First-principles data

| Formula | Space group | Case | Method | Remark | Result |
|---|---|---|---|---|---|
| AlBa<sub>2</sub>LiS<sub>4</sub> | P2<sub>1</sub>/m | - | r2SCAN+D4 | - | enthalpy of formation -2.1 eV atom⁻¹ |
| CoPdNi5 | R3m | (11-20) surface, 5.0 Å film | DFT-PBEsol | - | average nearest-neighbour interatomic distance 2.377 Å; slab thickness between the outermost nuclei 4.235 Å; minimum nearest-neighbour distance 2.318 Å |
| TaFe2Pt | I-4m2 | (100) surface, 3.7 Å film | TASK | - | net magnetic moment μ 1.2 μ_B/atom |
| As<sub>2</sub>BaO<sub>11</sub>Ta<sub>2</sub> | R-3m | - | DFT-HSE06 | - | unit cell dimension a 5.451 Å; lattice parameter c 29.17 Å |
| AgCu<sub>2</sub>Pt | R-3m | cobalt atom occupying a platinum lattice site (Co<sub>Pt</sub>), x_Co = 25% | DFT-r2SCAN | - | near-Fermi-level density of states (DOS, window half-width ≈ 0.4 eV) 0.383 states/eV per atom; electron spin polarization in an energy window around E<sub>F</sub> -15.76 %; total magnetization of the cell 1.81 Bohr magnetons; largest atomic spin magnetic moment 2.030 Bohr magnetons |
| Br<sub>6</sub>IK | P-1 | neutral hydrogen interstitial defect (H<sub>i</sub>), 24-atom supercell, referenced to the pure elements | DFT-r2SCAN | - | formation energy 0.6 eV |
| Cu<sub>3</sub>MnTe<sub>4</sub> | P-43m | - | DFT (LDA) | - | near-Fermi-level density of states (DOS, window half-width ≈ 0.4 eV) 0.466 states/eV per atom; electron spin polarization in an energy window around E<sub>F</sub> 50.92 %; largest atomic spin magnetic moment 2.426 Bohr magnetons; magnetocrystalline anisotropy energy (positive for an easy axis) 0.000 meV/atom; magnetocrystalline anisotropy energy density (positive for an easy axis) 0.000 MJ/m³; orbital part of the moment on the most strongly magnetic element 0.108 Bohr magnetons |
| V2NbMoTe8 | Pmm2 | Sn substituting for V (site 1 of 2), 1 in 4 | DFT-HSE06 | doubtful | total magnetization of the cell 6.316 Bohr magnetons |
| ordered AlAs<sub>0.3</sub>P<sub>0.5</sub>Sb<sub>0.2</sub> | Pm | - | GFN1-xTB (tight binding) | doubtful: it includes the strain energy of another functional's geometry | E<sub>mix</sub> (ref. Al<sub>5</sub>As<sub>4</sub>Sb and Al<sub>5</sub>P<sub>4</sub>Sb, both R-3m) -45.32 meV/atom |
| ZnSiSb2 | I-42d | - | MS1 | - | electron band mass 0.16 m₀ |
| ClI<sub>2</sub>Ti | Cmcm | neutral vacant titanium site (Va<sub>Ti</sub>), 32-atom supercell, referenced to the pure elements | MACE-MPA-0+D3(BJ) (machine-learned potential) | - | formation energy 2.2 eV |
| AgSbSe3 | C2/m | - | DFT-r2SCAN | - | unit cell dimension a 14.83 Å; b-axis length 3.943 Å; lattice parameter c 10.09 Å; crystal density 5.635 g/cm3; average nearest-neighbour interatomic distance 2.622 Å; interaxial angle β in the conventional cell 111.4 ° |